Simulation summary

At the DFT-HSE06 level, a missing nitrogen atom with 2 added hydrogen atoms near the interface of SiO<sub>2</sub> with the polar faces of GaN (1.3 Å into the GaN from interface 1, the Ga face, (0001), of GaN against SiO2) (remark: one site in one model; the passivant doesn't stay bonded at the defect; the defect moves or rebonds away from this site; its depth differs with its charge) shows an integrated spin density in charge state +3 of 0.00 Bohr magnetons.
According to DFT-HSE06, a Ga vacancy with added 2 H near the interface of Si3N4 on the polar faces of Al0.25Ga0.75N (3.2 Å into the Al0.25Ga0.75N from interface 1, the metal face, (0001), of Al0.25Ga0.75N against Si3N4) (remark: one site in one model) has an integrated spin density in charge state -1 of 0.00 Bohr magnetons.
According to DFT-HSE06, an As dangling bond (backed by two Ga) with S in place of the As near the interface of Al2O3 on As-terminated GaAs(001) (0.7 Å into the GaAs from interface 1, the upper As-terminated (001) face of GaAs against Al2O3) (remark: one site in one model) has an integrated spin density in charge state +2 of 0.00 Bohr magnetons, a shortest interatomic distance from the S atom to a bonded neighbour, As, charge state +2 of 2.349 angstrom and a Q(S) from IAO analysis, charge state +2 of -0.20 e.
According to r2SCAN+rVV10, the system of one B atom and an unsupported 1H-WS<sub>2</sub> monolayer with one vacant S site in its upper face (where it lands from below) (remark: bonds of the sheet break open) has a M<sub>tot</sub> (spin) of 1 Bohr magnetons.